With RPBE, we obtain for a (210)-oriented NiPd7In2Al2 surface (Pm, monoclinic) (remark: on the Pd3Al2 side of (210), C next to Ni, O to Al and Pd) an ETS for CO2 dissociation in RPBE of 0.50 eV.